trigonal MnFeCoNi in P3m1 by DFT (r2SCAN) -> average DOS within approximately ±0.2 eV of the Fermi level 0.905 states/eV per atom, average band velocity magnitude at EF 2.776 10⁵ m/s, electron spin polarization in an energy window around EF -66.29 %, largest on-site spin moment 3.487 μ_B
monoclinic NbVC(010) surface in C2/m, t_film = 4.5 Å by hybrid DFT (HSE06) -> average DOS within approximately ±0.2 eV of the Fermi level 0.430 states/eV per atom
Ti2Co2In in P4/mbm by HISS -> average DOS within approximately ±0.2 eV of the Fermi level 0.434 states/eV per atom
orthorhombic LaAu2 in Imma by HSE12s -> average DOS within approximately ±0.2 eV of the Fermi level 0.648 states/eV per atom
tetragonal Ti2Bi(100) surface in I4/mmm, t_film = 8.1 Å by r²SCAN+SOC -> average DOS within approximately ±0.2 eV of the Fermi level 1.446 states/eV per atom
rhombohedral Co2Sb3(10-11) surface in R-3c, t_film = 5.2 Å by r²SCAN+rVV10 -> average DOS within approximately ±0.2 eV of the Fermi level 0.995 states/eV per atom
cubic TiIrCoSi(110) surface in F-43m, t_film = 8.3 Å by DFT (r2SCAN) (remark: not the ground state) -> average DOS within approximately ±0.2 eV of the Fermi level 0.381 states/eV per atom, electron spin polarization in an energy window around EF 22.83 %, largest on-site spin moment 1.499 μ_B
tetragonal Nb4GaGe(101) surface in P4/mcc, t_film = 10.0 Å by optB88-vdW -> average DOS within approximately ±0.2 eV of the Fermi level 0.840 states/eV per atom